DFT results

Q: What does r²SCAN give for an O vacancy with added 2 H near the interface of amorphous Al2O3 on amorphous InGaZn4O7 (2.2 Å into the amorphous InGaZn4O7 from interface 1) (remark: one site in one model; a lower structure may be missing; the passivant doesn't stay bonded at the defect; includes a wider rearrangement of the stack; not checked against measurements)?
A: The energy change on passivation, atoms exchanged with H<sub>2</sub> molecules, Fermi level at midgap of amorphous InGaZn<sub>4</sub>O<sub>7</sub> (negative if exothermic) is -1.71 eV.

Q: What does r²SCAN give for an O vacancy with added H near the interface of amorphous HfO2 on amorphous InGaZnO4 (1.1 Å into the amorphous HfO2 from interface 1) (remark: one site in one model; a nearby site is lower; a lower state of another sort isn't counted; a lower structure may be missing; the passivant doesn't stay bonded at the defect; includes a wider rearrangement of the stack; not checked against measurements)?
A: The energy change on passivation, atoms exchanged with H<sub>2</sub> molecules, Fermi level at midgap of amorphous InGaZnO<sub>4</sub> (negative if exothermic) is -3.67 eV.

Q: What does r²SCAN give for H-decorated O vacancy near the interface of amorphous HfO<sub>2</sub> on amorphous InGa<sub>3</sub>Zn<sub>2</sub>O<sub>8</sub> (distance from interface 1 into the amorphous InGa<sub>3</sub>Zn<sub>2</sub>O<sub>8</sub>: 1.4 Å) (remark: one site in one model; includes a wider rearrangement of the stack; a lower structure may be missing; the passivant doesn't stay bonded at the defect; its depth differs with its charge; not checked against measurements)?
A: The energy change on passivation, atoms exchanged with H<sub>2</sub> molecules, Fermi level at midgap of amorphous InGa<sub>3</sub>Zn<sub>2</sub>O<sub>8</sub> (negative if exothermic) is -1.36 eV.

Task: estimate the r²SCAN result for Sn_In with added H near the a-Al<sub>2</sub>O<sub>3</sub>/a-In<sub>3</sub>GaZn<sub>2</sub>O<sub>8</sub> interface (distance from interface 1 into the amorphous In<sub>3</sub>GaZn<sub>2</sub>O<sub>8</sub>: 2.4 Å) (remark: one site in one model; not checked against measurements).
Answer: energy change on passivation, atoms exchanged with H<sub>2</sub> molecules, Fermi level at midgap of amorphous In<sub>3</sub>GaZn<sub>2</sub>O<sub>8</sub> (negative if exothermic) -1.50 eV

Task: estimate the r²SCAN result for a Ga vacancy with added 3 H near the interface of amorphous SiO2 on amorphous InGaZnO4 (model 2) (2.4 Å into the amorphous InGaZnO4 from interface 1) (remark: one site in one model; includes a wider rearrangement of the stack; not checked against measurements).
Answer: energy change on passivation, atoms exchanged with H<sub>2</sub> molecules, Fermi level at midgap of amorphous InGaZnO<sub>4</sub> (negative if exothermic) -6.07 eV

Q: What does HISS give for a Si dangling bond (backed by three Si, a model of the Pb1 centre) with added H near the interface of nitrided SiO2 on Si(001) (0.6 Å into the Si from interface 2) (remark: one site in one model; a lower structure may be missing; the same calculation in HSE06 missed its lab check)?
A: The ΔE<sub>rxn</sub> for passivation (ref. molecular H<sub>2</sub>, E<sub>F</sub> at Si midgap, neg. = exothermic) is -1.30 eV.

Q: What does HISS give for H-decorated O vacancy near the interface of amorphous Al<sub>2</sub>O<sub>3</sub> on amorphous InGaZnO<sub>4</sub> (distance from interface 1 into the amorphous InGaZnO<sub>4</sub>: 2.4 Å) (remark: one site in one model; a nearby site is lower; a lower state of another sort isn't counted; a lower structure may be missing; the passivant doesn't stay bonded at the defect; includes a wider rearrangement of the stack; not checked against measurements)?
A: The energy change on passivation, atoms exchanged with H<sub>2</sub> molecules, Fermi level at midgap of amorphous InGaZnO<sub>4</sub> (negative if exothermic) is -2.85 eV.

Q: What does HISS give for Hf_Ga with added H near the a-Al<sub>2</sub>O<sub>3</sub>/a-InGa<sub>3</sub>Zn<sub>2</sub>O<sub>8</sub> interface (distance from interface 1 into the amorphous InGa<sub>3</sub>Zn<sub>2</sub>O<sub>8</sub>: 2.2 Å) (remark: one site in one model; not checked against measurements)?
A: The energy change on passivation, atoms exchanged with H<sub>2</sub> molecules, Fermi level at midgap of amorphous InGa<sub>3</sub>Zn<sub>2</sub>O<sub>8</sub> (negative if exothermic) is -1.85 eV.